DFT results

At the r²SCAN level, Ta impurity in orthorhombic IrSi (Pnma) (chemical-potential range limited by precipitation of the pure elements or by vacancies forming spontaneously, without other compounds as competing phases) (remark: this method missed its lab check; this route is in doubt) shows an equilibrium Ea for Ir-vacancy-assisted diffusion from the ground-state site, Ir-rich of 6.07 eV and an activation energy for Ir-vacancy-mediated diffusion at equilibrium under Si-rich conditions, referenced to the most stable site of 3.50 eV.